1. AgCuZnSiTeS3 in P1, triclinic, (0 1 1) surface plane: r2SCAN γ_surf 0.39 J/m^2
2. LaCuW2O8 in P-1, triclinic, (1 0 0) surface plane: r2SCAN γ_surf 0.49 J/m^2
3. Nd5AgSe8 in I-4, (110) surface: r2SCAN+rVV10 γ_surf 0.69 J/m^2
4. Nb11W5 in Pm-3m, (211) surface: r2SCAN γ_surf 2.88 J/m^2
5. In3Ga5O12 in Ia-3d, cubic, (1 0 0) surface plane: r2SCAN (remark: may be polar) γ_surf 1.63 J/m^2
6. Ca12Be17O29 in F-43m, cubic, (3 1 1) surface plane: r2SCAN (remark: may be polar) γ_surf 1.58 J/m^2
7. TiAl3-type TaGa3, (1 1 0) surface plane: LDA γ_surf 1.48 J/m^2
8. Sc6GeS5 in C2/m, monoclinic, (1 3 1) surface plane: r2SCAN γ_surf 0.67 J/m^2
9. defect chalcopyrite mercury gallium selenide, (1 0 3) surface plane: r2SCAN+rVV10 γ_surf 0.59 J/m^2
10. Pb7BeTi12O32 in Cm, (010) surface: r2SCAN+rVV10 γ_surf 1.48 J/m^2
11. Na2Sn2Se3 in I2_13, cubic, (1 1 0) surface plane: r2SCAN+rVV10 (remark: may be polar) γ_surf 0.48 J/m^2
12. Mg3CdZn12Te16 in I-4m2, tetragonal, (1 1 4) surface plane: r2SCAN γ_surf 0.32 J/m^2
13. BiTiNbO6 in P1, triclinic, (0 1 2) surface plane: r2SCAN γ_surf 0.84 J/m^2
14. ZrFeSi in Pnma, orthorhombic, (1 1 2) surface plane: r2SCAN+rVV10 γ_surf 2.37 J/m^2
15. TmAgW2O8 in P2/c, monoclinic, (0 1 0) surface plane: r2SCAN γ_surf 0.40 J/m^2
16. Ba4Sn11NbO16 in Pm, monoclinic, (1 0 -2) surface plane: r2SCAN γ_surf 0.42 J/m^2